formula; case; theory; remark; result
amorphous InGaZnO4 (cooled at 3 K/ps); "O atom (bonded to 1 In and 2 Ga; 2.71 Å from the defect) at interstitial H (charge -1; as a hydroxyl; nearest metals Zn at 2.3 Å, Ga at 2.3 Å, In at 2.5 Å, Ga at 2.8 Å and In at 2.8 Å)"; r2SCAN meta-GGA; "such values missed their lab check; a learned potential made the glass; it may ionize in a larger cell; metals trap two of the electrons, and in HSE06 such forms are almost never as stable as charge +1"; "¹⁷O C_Q 5.66 MHz; quadrupole asymmetry parameter η 0.46"
a-InGaZnO (In:Ga:Zn = 1:2:1); "O atom (neighbours Ga at 1.82 Å (which has 4 O), Ga at 1.89 Å (5 O), In at 2.09 Å (5 O); 2.66 Å from the defect) at an O vacancy (charge 0; the missing O was bonded to 1 In, 2 Ga and 1 Zn; nearest metals Ga at 1.6 Å, In at 1.7 Å, Ga at 2.5 Å, Zn at 2.6 Å and In at 3.8 Å)"; r2SCAN meta-GGA; "such values missed their lab check; a learned potential made the glass"; "¹⁷O C_Q 5.89 MHz; quadrupole asymmetry parameter η 0.34"
a-InGaZnO (In:Ga:Zn = 2:1:1); "O atom (bonded to 1 In, 1 Ga and 1 Zn; 3.93 Å from the defect) at interstitial H (charge +1; as a hydroxyl; nearest metals Zn at 2.5 Å, Ga at 2.5 Å, In at 2.6 Å, Ga at 2.7 Å and In at 2.8 Å)"; LAK on r2SCAN geometries; "such values missed their lab check; a learned potential made the glass"; ¹⁷O C_Q 3.37 MHz
amorphous indium zinc oxide with an atomic In:Zn ratio of 1:2; "O atom (bonded to 2 In and 1 Zn; 2.49 Å from the defect) at an O vacancy (charge +2; the missing O was bonded to 2 In and 2 Zn; nearest metals In at 2.2 Å, Zn at 2.3 Å, Zn at 2.4 Å, In at 2.6 Å and Zn at 3.4 Å)"; LAK on r2SCAN geometries; "such values missed their lab check; a learned potential made the glass; includes a lasting rearrangement of the glass"; ¹⁷O C_Q 5.60 MHz
a-InGaZnO (In:Ga:Zn = 4:1:1); O atom (bonded to 3 In and 1 Zn at 1.87 to 2.44 Å), defect-free, quenched sample 1; r2SCAN with semicore states; "such values missed their lab check; a learned potential made the glass"; ¹⁷O C_Q 2.60 MHz
a-InGaZnO (In:Ga:Zn = 2:2:1); "O atom (bonded to 2 In, 1 Ga and 1 Zn; 2.66 Å from the defect) at interstitial H (charge -1; as a hydroxyl; nearest metals Ga at 2.3 Å, Ga at 2.8 Å, In at 2.9 Å, Zn at 2.9 Å and In at 3.3 Å)"; LAK on r2SCAN geometries; "such values missed their lab check; a learned potential made the glass; metals trap two of the electrons, and in HSE06 such forms are almost never as stable as charge +1; includes a lasting rearrangement of the glass"; ¹⁷O C_Q 2.99 MHz
amorphous indium zinc oxide with an atomic In:Zn ratio of 1:3; "O atom (bonded to 4 Zn; 3.45 Å from the defect) at an O vacancy holding one H (charge -1; as H on metal; the missing O was bonded to 1 In and 3 Zn; nearest metals Zn at 1.9 Å, Zn at 2.0 Å, Zn at 2.1 Å, In at 2.1 Å and Zn at 3.0 Å)"; LAK on r2SCAN geometries; "such values missed their lab check; a learned potential made the glass; it may ionize in a larger cell; metals trap two of the electrons, and in HSE06 such forms are almost never as stable as charge +1"; ¹⁷O C_Q 2.27 MHz
amorphous In-Ga oxide (In:Ga = 1:5); "O atom (bonded to 3 Ga; to 4 Ga without the defect; 3.12 Å from the defect) at an O vacancy (charge +2; the missing O was bonded to 1 In and 3 Ga; nearest metals In at 2.0 Å, Ga at 2.2 Å, Ga at 2.4 Å, Ga at 2.8 Å and Ga at 3.3 Å)"; LAK on r2SCAN geometries; "such values missed their lab check; a learned potential made the glass; includes a lasting rearrangement of the glass; the sign means little, as η is near 1"; ¹⁷O C_Q -4.08 MHz